Within PBE, Ni7Nb2Ta4 (R-3m, no. 166) is found to have a length of lattice vector a of 4.868 angstrom and a unit cell dimension c of 26.50 angstrom.
B3NPAs (P3m1, no. 156) was studied in HSE06, where its theoretical E_g equals 0.80 eV.